Computed values

When CuPtF6 (space group R-3) (-1% uniaxial strain along [0001]) is calculated with r2SCAN (remark: without LO-TO splitting), the highest zone-center phonon frequency is 574 cm⁻¹. We ran SOGGA on AlInTe$_3$ (space group P2$_1$/m, no. 11) (remark: without LO-TO splitting) and found that its highest zone-center phonon frequency is 386 cm⁻¹. We ran HSE06 on SrCaZn (space group P4/nmm) (remark: without LO-TO splitting) and found that its highest zone-center phonon frequency is 208 cm⁻¹. We ran PBEsol on Ni2B (space group I4/mcm) (+2% biaxial strain in the (001) plane) (remark: without LO-TO splitting) and found that its highest zone-center phonon frequency is 464 cm⁻¹.